Calculated properties

We ran HSE06 + Boltzmann transport with a constant relaxation time on La3Pd4Si4 [Immm] (r2SCAN structure, axes a < b < c) (remark: the same calculation in r2SCAN missed its lab check on Hall coefficients for a constant mean free path; so anisotropic that a polycrystal's value can lie far from the mean) and found that its 295 K ordinary Hall coeff. (low field, B along a, − for electrons, + for holes) is 3.61 ×10⁻¹⁰ m³/C, its ordinary Hall coefficient R0 at 295 K in a weak field parallel to b (negative for electron-like carriers) is 2.45 ×10⁻¹⁰ m³/C, its low-field ordinary RH (295 K, H ∥ c) is -1.99 ×10⁻¹⁰ m³/C and its direction-averaged initial slope dρ_H/dB of the ordinary Hall resistivity at 295 K (negative if electron-like) is 1.36 ×10⁻¹⁰ m³/C.
We ran r²SCAN on an ordered alloy with Sn substituting for 1 of 32 Si atoms in Si (elemental silicon) [Fd-3m] (neutral Si31Sn cell of symmetry I-43m, in tension along [111], other stresses relaxed) and found that its dilatation at 1% applied strain in tension is 0.7 %, its dilatation at 2.5% applied strain in tension is 1.7 %, its dilatation at 5% applied strain in tension is 3.4 %, its dilatation at 7.5% applied strain in tension is 5.3 %, its dilatation at 10% applied strain in tension is 7.3 % and its dilatation at 12.5% applied strain in tension is 9.4 %.
We ran r²SCAN on an ordered alloy with Ca substituting for 1 of 8 Al atoms in AlN (aluminium nitride) [P6_3mc] (wurtzite structure, neutral Al7CaN8 cell of symmetry Cm, in shear on (10-10) along [-12-10], other stresses relaxed) (remark: the cell distorts with no load, and only one orientation of that was followed) and found that its net magnetisation per cell of 16 atoms at 17.5% shear deformation is 1 μB, its net magnetisation per cell of 16 atoms at 21% shear deformation is 1 μB, its net magnetisation per cell of 16 atoms at 21.9% shear deformation is 1 μB, its net magnetisation per cell of 16 atoms at 22.8% shear deformation is 1 μB and its net magnetisation per cell of 16 atoms at 24.5% shear deformation is 1 μB.
When HfCl4 adsorbed on amorphous HfO2 with 6.7 F per nm² (coverage 0.84 per nm², intact) is calculated with RPBE-D3//r²SCAN+rVV10 (remark: not checked against measurements; one small patch, and a learned potential made the glass; the surface is metastable, as it has a lower form; a bond of the surface opens), the adsorbate binding energy Eb (more negative = stronger binding) is -1.09 eV.
When the reaction [C4H7O]* + Ru(PhEt)(Et-chd) → [C4H7O]Ru(PhEt)* + Et-chd (Ru(PhEt)(Et-chd) = (1-ethyl-1,4-cyclohexadiene)(ethylbenzene)ruthenium) at a full inhibitor layer of butanal (bound by butanal → C4H7O* + ½ H2; 3.8 per nm²), less one molecule per cell, on pristine Ru(0001) (1.57 nm² cell, gas at 10 Pa) is calculated with transition-state theory on rev-vdW-DF2//r²SCAN+rVV10 (remark: not checked against measurements; from a constrained structure, not a true saddle; with estimated vibrations), the Arrhenius Ea of the reaction from the adsorbed state at 250 °C is 1.70 eV, the log10(k/s⁻¹) from the adsorbed state at 250 °C is -1.4 and the log10 of the reactive sticking probability at 250 °C is -14.1.
When the complex formed by N replacing O and N replacing O in InGaZnO4 (indium gallium zinc oxide) [P2/m] (Ga and Zn ordered in rows, charge +1, Ci but nearly C2h symmetry, local vibrational mode: the highest of 3 found about its light atoms, mainly a stretch of N-N) is calculated with PBEsol at r²SCAN's lattice (remark: its lab check passed, but had no case like this; the defect has a further local mode, which wasn't calculated), the harmonic wavenumber is 1016 cm⁻¹.
When a 3-layer stack of InSe in AbbA BccB AbbA stacking (sites lettered from the bottom, anions in capitals, doped by two symmetric gates, carriers at 300 K, atoms held fixed) is calculated with LDA (remark: not checked against measurements; rough if the carriers fill a light pocket), the EF − E_VBM at a hole doping of 3×10¹³ cm⁻² is 16 meV, the EF − E_VBM at a hole doping of 1×10¹³ cm⁻² is 51 meV, the EF − E_VBM at a hole doping of 0.3×10¹³ cm⁻² is 83 meV, the μ − E_CBM at an areal electron density of 0.3×10¹³ cm⁻² is 74 meV, the μ − E_CBM at an areal electron density of 1×10¹³ cm⁻² is 157 meV and the μ − E_CBM at an areal electron density of 3×10¹³ cm⁻² is 434 meV.
We ran optB88-vdW//r²SCAN+rVV10 on the reaction O-H* + Hf(NMe2)4 → O-Hf(NMe2)3* + HNMe2 (Hf(NMe2)4 = tetrakis(dimethylamido)hafnium) at a full inhibitor layer of butylphosphonic acid (bound by BuPO3H2 + OH* → PC4H10O3* + H2O; 5.6 per nm²), less one molecule per cell, on Cu2O(100) with 5.6 bridging OH per nm² (a model of copper's native oxide) (1.43 nm² cell) (remark: not checked against measurements; a surface atom is drawn up, over an unknown barrier; from a constrained structure, not a true saddle; the reference layer relaxed to a lower form) and found that its ETS relative to the separated reactants is 6.58 eV and its activation energy from the adsorbed state is 7.58 eV.
We ran HSE06 on r²SCAN+rVV10 geometries on t-phase Hf0.5Zr0.5O2 (P42/nmc) with 6.25% Y (cation-site basis) and 1.56% compensating O vacancies (O-site basis) (clamped to the polar phase's (001) plane at -1% biaxial strain, in its own lowest orientation, one quasi-random Hf15Zr15Y2O63 cell) (remark: the same calculation in r2SCAN+rVV10 missed its lab check) and found that its ΔE relative to the polar Pca2_1 film is 22.4 meV per formula unit.
When the dissociation of adsorbed CHCHO into adsorbed CCHO and H on Mo(321) is calculated with optB88-vdW//rev-vdW-DF2 (remark: not checked against measurements), the reaction energy with each species adsorbed separately is -0.60 eV.
When a Zr atom (bonded to 7 O at 2.05 to 2.27 Å; 6.3 Å into the monoclinic ZrO2 from the interface) in a stack of monoclinic-phase (001) ZrO2 on top of a-SiO2 is calculated with HSE06 (remark: one small model of the interface), the q_IAO(Zr) in the ground state is 1.60 e.
We ran scalar-relativistic CCSD(T) on a neutral Ca atom interacting with a neutral Co atom in vacuum (lowest electronic state found, head-on collision, by centre-of-mass energy) (remark: not checked against measurements) and found that its internuclear separation at closest approach for E = 10 eV is 1.346 Å, its internuclear separation at closest approach for E = 30 eV is 1.138 Å, its internuclear separation at closest approach for E = 100 eV is 0.895 Å, its internuclear separation at closest approach for E = 300 eV is 0.694 Å, its internuclear separation at closest approach for E = 1000 eV is 0.503 Å and its internuclear separation at closest approach for E = 3000 eV is 0.3361 Å.